Task: estimate the DFT-LDA result for monoclinic HfO2 (P21/c) alloyed with Si at 12.5% of the metal sites (stress-free, Hf28Si4O64 SQS supercell, one configuration) (remark: not checked against measurements; the monoclinic phase is strongly distorted).
Answer: ⟨ε∞⟩ 4.80

Task: estimate the DFT-LDA result for tetragonal (P42/nmc) HfO2 with Ti on 6.25% of the cation sites (clamped to the polar phase's (001) plane at 0% biaxial strain, in its own lowest orientation, one quasi-random Hf30Ti2O64 cell) (remark: not checked against measurements; the tetragonal cell is distorted, and is tetragonal only on average).
Answer: ⟨ε∞⟩ 5.26